DFT results

Q: What does LAK on r²SCAN geometries give for crystalline InAs (F-43m) containing 6.25 N_As impurities per hundred As sites (1.1×10²¹ cm⁻³) (neutral dopants in a periodic supercell, lattice constants fixed at the undoped r2SCAN+rVV10 values, without SOC) (remark: not checked against measurements)?
A: The energy of the lowest split conduction-band-edge level in the doped crystal relative to the undoped edge is -0.558 eV, the spectral weight of the lowest CBM-derived level is 81 %, the ΔE_C on doping, 2nd-lowest sublevel of the split edge is 1.543 eV and the spectral weight carried by the second-lowest level arising from the conduction-band-edge splitting is 11 %.

Q: What does LC-ωPBE-D3(BJ)/SMD//B3LYP-D4 give for HF-induced Si–Si bond scission in the silicon model cluster SiH2(SiH3)–SiH3 in the aqueous phase (1 further explicit water, etchant at 1 mol/L, associative path) (remark: this method missed its lab check; a structure keeps a stray imaginary mode)?
A: The Gibbs free energy change for forming the intermediate adduct from the separated reactants at 25 °C is 146.1 kJ/mol.

Q: What does HSE06 ΔSCF on r²SCAN geometries give for an In atom (with a share of the trapped electrons; neighbours O at 2.20, 2.23, 2.26 and 2.45 Å; nearest metal Zn at 2.65 Å; 3.23 Å from the defect) at interstitial H (charge -1; as a hydroxyl; nearest metals Zn at 2.5 Å, Zn at 2.6 Å, In at 2.8 Å, Ga at 3.0 Å and In at 3.2 Å) in amorphous In-Ga-Zn oxide (In:Ga:Zn = 2:1:3) (remark: not checked against measurements; a learned potential made the glass; it may ionize in a larger cell; metals trap two of the electrons, and in HSE06 such forms are almost never as stable as charge +1; includes a lasting rearrangement of the glass; without the cell's charged background, about 0.2 eV higher per unit of positive charge)?
A: The ΔE_B(In 3d) with respect to the pristine-film In average is -0.75 eV.

Q: What does rev-vdW-DF2//r²SCAN+rVV10 give for acetylacetone (enol) adsorbed on hydroxylated tetragonal SrTiO3(001), SrO-ended, with 3.3 OH that bridge two Sr and 3.3 lattice OH per nm² (molecularly adsorbed at 0.83 per nm²) (remark: not checked against measurements; the real surface's reconstruction is left out; the surface is metastable, as it has a lower form; at best metastable, as a reacted form is lower in r2SCAN+rVV10; a bond of the surface opens)?
A: The ΔE_ads (negative means binding) is -1.08 eV.

Task: estimate the rev-vdW-DF2 with HSE06 band edges result for substitutional Co on the Mg site in Zn3MgSe4 (P-43m) (ordered alloy, chemical potentials referenced to the elemental phases) (remark: not checked against measurements).
Answer: E_form (E_F at midgap) 2.73 eV and stable charge state q at midgap E_F 0.00 e

Q: What does transition-state theory on r²SCAN+rVV10 give for the reaction Si-N + HBr → Si-Br + H-N of one molecule with one Si-N bond in silicon-rich a-SiN:H ([H] = 13 at.%, cell composition Si52N56H16) (at one 1.74 Å bond picked for a low transition state and for a low product, with the attacked Si bonded to 2 N and 2 Si, and the leaving N to 1 H and 2 Si at angles of 113° and 138° to the bond) (remark: not checked against measurements; the glass is a bond-switching model; may be several orders of magnitude too high; the attacked bond doesn't fully break; no tunnelling or back reaction)?
A: The log10(k/s⁻¹) at 25 °C, with the molecule already next to the bond is 8.5 and the log₁₀ k_eff (effective rate per bond in s⁻¹, equilibrium with 1 bar gas, 25 °C) is 6.3.

Q: What does PBEsol ΔSCF on HSE06+D3(BJ) geometries give for a Mo atom (bonded to 5 S at 2.36 to 2.38 Å; 2.3 Å from the defect's centre; 3.0 Å into the monolayer MoS2 from the other interface) at an S vacancy (charge -1; spin moment 1 μB; 1.6 Å into the monolayer MoS2 from the interface) in a stack of amorphous Al2O3 film on a monolayer of MoS2 (remark: atoms' shifts narrowly missed their lab check; one small model of the interface; the mean of any spin-split line; includes a move of the unpaired electrons, which photoemission may not show)?
A: The Mo 3d chemical shift relative to the same atom in the absence of the defect is -0.76 eV.

Q: What does transition-state theory on RPBE//r²SCAN+rVV10 give for the reaction O-Sn(iPr)(NMe2)2* + H2O → O-Sn(iPr)(NMe2)(OH)* + HNMe2 (co-reactant's ligand exchange; following O-H* + Sn(iPr)(NMe2)3 → O-Sn(iPr)(NMe2)2* + HNMe2; the grafted Sn is bonded to one O of the surface) on hydroxylated rutile SnO2(110), with 4.7 terminal OH and 4.7 bridging OH per nm² (1.29 nm² cell) (remark: r2SCAN+rVV10 missed its lab check on barriers; a lower path may exist; sensitive to the slab's thickness)?
A: The log10 k (s⁻¹) for barrier crossing from the adsorbed state, 300 °C is 7.7.

Q: What does r²SCAN+rVV10 give for Si(111), with one F on each top Si atom, after adsorbing 6.9 F per nm² (1.15 nm² cell) (remark: a rebuilt layer, which a real surface needn't reach; this method missed its lab check on level shifts)?
A: The vacuum potential energy step change from the unmodified surface, relative to the deep-slab potential is -0.13 eV.

Q: What does TASK give for interstitial H near the interface of amorphous HfO2 on monolayer WS2 (0.4 Å into the monolayer WS2 from interface 1, bonded to 1 O at charge +1, bonded to 1 Hf at charge -1) (remark: one site in one model; its depth differs with its charge; the same calculation in HSE06 missed its lab check)?
A: The effective Hubbard correlation energy U of the defect at charge 0 is -3.27 eV.

Task: estimate the r2SCAN result for B on Ga's site next to Zn on Ga's site in zinc-blende GaAs (F-43m) (charge -1) (remark: such values missed their lab check, which had only other elements; one k-point can split like atoms by about 0.3 eV).
Answer: mean initial-state Ga 2p binding energy shift of 4 atoms at 3.4 Å from the defect centre, relative to the pristine crystal -0.22 eV, initial-state Ga 2p core-level shift ΔE_B with respect to the perfect crystal for the atom at 4.4 Å from the defect centre -0.13 eV, mean initial-state Ga 2p binding energy shift of 2 atoms at 4.5 Å from the defect centre, relative to the pristine crystal -0.30 eV, mean initial-state Ga 2p binding energy shift of 2 atoms at 5.2 Å from the defect centre, relative to the pristine crystal -0.10 eV and mean initial-state Ga 2p binding energy shift of 2 atoms at 5.3 Å from the defect centre, relative to the pristine crystal -0.29 eV

Q: What does r²SCAN+rVV10 give for W(NtBu)2(NMe2)2 adsorbed on bare Ta(110) (molecularly adsorbed at 0.81 per nm²) (remark: at best metastable, as a reacted form is lower in r2SCAN+rVV10)?
A: The distortion energy of the surface on adsorption is 1.28 eV, the adsorbate distortion energy is 7.27 eV, the interaction energy (E_int) of the distorted fragments, adsorbate and surface is -13.68 eV and the nonlocal vdW term of the adsorption energy is -1.70 eV.

Task: estimate the PBEsol with a finer k-mesh on r²SCAN+rVV10 geometries result for a shorted capacitor of polar (Pca21) Hf0.5Zr0.5O2 (001) between Mo(110) electrodes (8 cation planes thick, ordered alloy, bcc Mo strained to fit the film, abrupt single-domain model, polarization counted from cubic fluorite, polarized from bottom to top, with one added O atom between cation planes 4 and 5 from the bottom, one per 79 Å², neutral cell) (remark: not checked against measurements).
Answer: uncorrected E_form of the added O (reference O2, 0 K) 1.27 eV

Task: estimate the r²SCAN+rVV10 result for the band of the O-H stretch of weakly hydrogen-bonded OH bonded to Si (the higher in wavenumber of 2 such; 2 modes per cell) at the reacting site before the step O-H* + GaMe3 → O-GaMe2* + CH4 on α-cristobalite SiO2(101) with 4.9 single silanols per nm² (1.6 nm² cell).
Answer: d_avg of the bonds involved in the stretching mode 0.964 Å, Cartesian interatomic force constant along the bond 48.9 eV/Å² and d_HB(H···O) 2.55 Å

Task: estimate the HSE06 result for substitutional Re on the Si site in zircon (ZrSiO4) (remark: spin-orbit coupling matters here, and is left out; less sure for a partly filled d or f shell; an unsure finite-size correction; the carriers may be the host's own; a charge may not be stable; the host's gap may be too narrow).
Answer: (-5/-3) defect level above the top of the valence band 5.80 eV and (-5/-3) defect level below the bottom of the conduction band 0.65 eV

Task: estimate the TASK on r²SCAN geometries result for AlP (space group F-43m) doped with 3.8×10²⁰ cm⁻³ Si occupying 1.56% of the P sublattice (neutral dopant in a -43m configuration, repeated periodically, cell clamped at the dopant-free r2SCAN lattice, SO coupling ignored) (remark: not checked against measurements; another form is close in energy, and other methods may prefer it; its carriers are neither clearly free nor bound; the valence band edge is ill-defined).
Answer: calculated ⟨E⟩ − E_v of the minority-spin impurity band in the bandgap 0.25 eV, calculated lower edge of the minority-spin impurity band in the gap relative to the VBM 0.03 eV, calculated highest energy of the dopant-induced gap band in the minority spin channel with respect to the VBM 0.40 eV, electron filling of the in-gap impurity band (minority spin) 67 %, percentage silicon character of the dopant-induced in-gap band in the minority spin channel 24 % and contribution from the neighbours of Si to the impurity band in the band gap (minority spin) 17 %

Q: What does r2SCAN give for substitutional Ca on the Ru site in RuSi (Pm-3m) (chemical potentials bounded by the elemental phases or spontaneous vacancy formation, competing compounds not considered) (remark: not checked against measurements; may not be converged with the cell's size)?
A: The dissolution energy of Ca from bulk Ca (Ru-rich) is 3.51 eV and the dissolution energy of Ca from bulk Ca (Si-rich) is 3.24 eV.

Task: estimate the DD-PBE0 on HSE06 geometries result for substitutional Y on the Al site next to substitutional Si on the Al site in wurtzite AlN (P63mc) (spin-1/2 center with charge 0 and roughly C1 symmetry).
Answer: net unpaired spin on all aluminum atoms combined 0.23 electrons, net unpaired spin on all nitrogen atoms combined 0.35 electrons, net unpaired spin on all silicon atoms combined 0.24 electrons and net unpaired spin on all yttrium atoms combined 0.19 electrons

Task: estimate the RPBE//r²SCAN+rVV10 result for the etch step *Mg + *OH + HCl(g) + H2O(g) → *Mg-Cl + H2O(g) + H2O(g) (HCl turning OH into H2O, with H2O as the proton's relay) on hydroxylated MgO(111) (13.1 bridging OH nm⁻²) (in-plane cell area of 0.91 nm²) (remark: not checked against measurements; a higher saddle may lie on the way; a lower path may exist; the saddle covers only a later part of the step; the saddle covers only part of the step; the saddle may be that of another motion).
Answer: E_a,rev (from an intermediate) -0.08 eV

Q: What does r²SCAN + Landauer transport give for a junction of two fcc Cu(111) electrodes with 15.1 O atoms per nm² between them (written bottom/top, close-packed rows ∥, the two leads aligned with each other) (remark: this method missed its lab check on sharp joins of pure metals; an idealized interface)?
A: The specific resistance (resistance × area) is 2.24 fΩ m², the 1 − T̄ (T̄ = mean electron transmission probability) is 71.4 % and the Landauer–Büttiker conductance per unit area is 0.3187 ×10¹⁵ S/m².

Task: estimate the r2SCAN result for Nb on Hf's site next to Si on Hf's site in monoclinic HfO2 (P21/c) (net spin 1 μB at charge -2 and 2 μB at charge -3) (remark: may be a broken-symmetry spin state; the pair isn't bound at some charges; this method missed its lab check).
Answer: (-3/-2) defect level above the top of the valence band 4.52 eV and (-3/-2) defect level below the bottom of the conduction band 0.06 eV

Task: estimate the DD-r²SCAN result for a H interstitial next to substitutional Ti on the Si site in β-Si3N4 (spin state with total moment 0 μB for defect charge -1 and 1 μB for defect charge -2) (remark: such barriers missed their lab check, and real ones can be far lower).
Answer: Marcus barrier height for electron trapping at the defect with charge -1 0.41 eV

Q: What does r²SCAN on HSE06 geometries give for substitutional Cl on the C site next to substitutional Al on the Si site in 4H-SiC (4H polytype, charge -1, spin 1/2, on the hexagonal site of C and the quasi-cubic site of Si, about C1 symmetry, nucleus: C with 4 Si at 1.88 to 1.89 Å, 4.39 Å from the atom with the most spin, mean of 2 alike) (remark: in a test radical the isotropic part was over 25% off the all-electron value)?
A: The A_iso(¹³C) is 24.9 MHz and the ¹³C anisotropic hyperfine parameter b (A∥ = a + 2b) is 1.27 MHz.

Task: estimate the LAK on r²SCAN geometries result for the metal atom (of those within 4 Å) whose 1s level changes most at interstitial H (charge +1) in amorphous InGaZnO4 (remark: such values missed their lab check; a learned potential made the glass; some sites aren't minima in HSE06; some sites include a lasting rearrangement of the glass).
Answer: average magnitude of C_Q(⁶⁷Zn) over 27 such Zn sites 24.3 MHz, unsigned ⁶⁷Zn QCC (C_Q), min. over 27 Zn sites 8.9 MHz, highest absolute value of C_Q(⁶⁷Zn) across 27 Zn-occupied sites 52.3 MHz, site-to-site variation in the absolute ⁶⁷Zn quadrupole coupling constant C_Q (1σ, 27 zinc sites) 9.7 MHz and mean absolute value of C_Q(Zn-67) over the 9 sites bonded to 5 O 16.1 MHz